Calculated properties

- SnAl₂O₄ in Ama2, V(Al)⁰, 42-atom supercell, referenced to the pure elements: HSE formation energy 9.45 eV